Simulation summary

gas-phase reaction RuCpEt(CO)2 + SiH4 → RuCpH(CO)2 + SiH3Et by ωB97M(2)//ωB97M-V (remark: not checked against measurements; the program warned about an electronic state; oxidative addition wasn't searched) -> Δ‡H (one step, 298 K, from separated reactants) 312.8 kJ/mol
reaction of SiH2Cl2 with (CH3)2NNH2 to form SiHCl2NHN(CH3)2 and H2 in the gas phase by r2SCAN-D4//ωB97X-D3(BJ) (remark: the same calculation in ωB97M-V missed its lab check on activation energies) -> enthalpic barrier at 298 K from infinitely separated reactants along the singlet reaction path 120.9 kJ/mol
reaction of SiBr4 with HCOOH to form SiBr3OCHO and HBr in the gas phase by CCSD(T)//ωB97X-D3(BJ) (remark: the same calculation in ωB97M-V missed its lab check on activation energies; part of the path wasn't followed, so the barrier may be higher; its basis overbinds saddles with such heavy atoms, so the barrier is probably too low) -> enthalpic barrier at 298 K from infinitely separated reactants along the singlet reaction path 79.3 kJ/mol
the gas-phase ligand exchange Ir(acac)(cod) + SiH2Cl2 → Ir(cod)Cl + SiH2ClOC(CH3)(CHC(CH3)(O)), acac: acetylacetonate, cod: 1,5-cyclooctadiene by PBE0-D3(BJ)//ωB97X-D3(BJ) (remark: not checked against measurements; the saddle lies below the separated products) -> enthalpic barrier at 298 K from infinitely separated reactants along the singlet reaction path 59.8 kJ/mol
gas-phase reaction Ni(dmamp)2 + H2O → Ni(OH)(dmamp) + Hdmamp, dmamp: 1-dimethylamino-2-methyl-2-propoxo by ωB97M-V//PBE0-D3(BJ) (remark: not checked against measurements; the saddle lies below the separated products; a ground state's spin is unsure; spin-contaminated; the products need a change of spin; the barrier from the reactants' complex may be much higher) -> Δ‡H (one step, 298 K, from separated reactants) 31.9 kJ/mol, Gibbs free energy of activation at 298 K and 1 bar (one step, relative to separated reactants) 76 kJ/mol, Gibbs free energy of activation at 500 K and 1 bar (one step, relative to separated reactants) 107 kJ/mol, Gibbs free energy of activation at 700 K and 1 bar (one step, relative to separated reactants) 137 kJ/mol
gas-phase reaction SbH2(NiPr2) → SbH + HNiPr2 by PBE0-D3(BJ) (remark: not checked against measurements; the products need a change of spin) -> HTS − H_reactants at 298 K, single step 153.4 kJ/mol, activation entropy ΔS‡ at T = 298 K and p = 1 bar for a single step -4 J/(mol K)
Rh(CH2CHCH2)(CO)2 + SiH2Cl2 → Rh(CH2CHCH2)(SiH2Cl)Cl(CO)2 (gas phase, oxidative addition) by PBE0-D3(BJ)//ωB97X-D3(BJ) (remark: the same calculation in ωB97M-V missed its lab check on activation energies) -> enthalpic barrier at 298 K from infinitely separated reactants along the singlet reaction path 63.5 kJ/mol
gas-phase reaction SiMe3(NMe2) + H2O → SiMe2(NMe2)(OH) + CH4 by r2SCAN-D4//PBE0-D3(BJ) (remark: not checked against measurements; the barrier from the reactants' complex may be much higher) -> Δ‡H (one step, 298 K, from separated reactants) 163.9 kJ/mol
gas-phase reaction SiH3(OEt) → SiH4 + MeCHO by ωB97M(2)//PBE0-D3(BJ) (remark: not checked against measurements) -> HTS − H_reactants at 298 K, single step 296.1 kJ/mol
the gas-phase reaction SiCl3OCH3 → SiHCl3 + HCHO by CCSD(T)//PBE0-D3(BJ) (remark: the same calculation in ωB97M-V missed its lab check on main-group barriers) -> transition-state enthalpy relative to reactants at 298 K, one step 346.4 kJ/mol
gas-phase reaction Hf(nPr)(NMe2)3 → HfH(NMe2)3 + propene by PBE0-D3(BJ) (remark: not checked against measurements) -> HTS − H_reactants at 298 K, single step 136.7 kJ/mol, activation entropy ΔS‡ at T = 298 K and p = 1 bar for a single step -7 J/(mol K)
gas-phase reaction TiEt4 + H2O → TiEt3(OH) + C2H6 by PBE0-D3(BJ) (remark: not checked against measurements; the barrier from the reactants' complex may be much higher) -> Δ‡H (one step, 298 K, from separated reactants) 3.6 kJ/mol, Eyring activation entropy of one step at 298 K and 1 bar, with separated reactants as reference -184 J/(mol K)
gas-phase reaction WO2Cl2 + H2 → WO2HCl + HCl by CCSD(T)//PBE0-D3(BJ) (remark: not checked against measurements) -> Δ‡H (one step, 298 K, from separated reactants) 150.2 kJ/mol
the gas-phase reaction WCl6 + SiH4 → WHCl5 + SiH3Cl by ωB97M(2)//ωB97M-V (remark: not checked against measurements) -> Δ‡H (one step, 298 K, from separated reactants) 86.4 kJ/mol
gas-phase protolytic ligand exchange between TaCl5 and HN(CH3)2 forming Ta(N(CH3)2)Cl4 and HCl by r2SCAN-D4//ωB97X-D3(BJ) (remark: the same calculation in ωB97M-V missed its lab check on activation energies) -> enthalpic barrier at 298 K from infinitely separated reactants along the singlet reaction path 28.4 kJ/mol
gas-phase reaction MoOF4 + HOSiH2OSiH2OH → Mo(OSiH2OSiH2OH)(OH)F4, path: proton relay through the neighboring OH; second reactant: a molecular model of a pair of neighbouring silanols; surface modeled: silica by PBE0-D3(BJ)//ωB97X-D3(BJ) (remark: not checked against measurements; the direct proton transfer may be lower) -> enthalpic barrier at 298 K from infinitely separated reactants along the singlet reaction path 40.3 kJ/mol